DFT results

Within PBEsol on HSE06 geometries, yttrium incorporated on the aluminum sublattice in w-aluminium nitride (charge +1, spin 1/2, about Cs symmetry, nucleus: Al with 4 N at 1.85 to 1.91 Å, 1.91 Å from the atom with the most spin, mean of 2 alike) (remark: the isotropic part lacks core polarization) is found to have a ²⁷Al isotropic hyperfine coupling constant of -15.6 MHz and a ²⁷Al dipolar hyperfine coupling b (A$_∥$ = a$_{iso}$ + 2b) of 0.42 MHz.

F on O's site next to interstitial H in θ-Al2O3 (C2/m) (charge +1, spin 1/2, on the O site with 3 Al at a mean 1.83 Å, about C1 symmetry, nucleus: Al with 3 O at 1.73 to 1.77 Å, 1 F at 1.86 Å and 1 H at 1.98 Å, 1.98 Å from the atom with the most spin) was studied in DD-PBE0 on HSE06 geometries (remark: this charge is never the stable one; the isotropic part lacks core polarization), where its ²⁷Al isotropic hyperfine coupling constant equals 50.4 MHz and its ²⁷Al dipolar hyperfine coupling b (A$_∥$ = a$_{iso}$ + 2b) equals 10.7 MHz.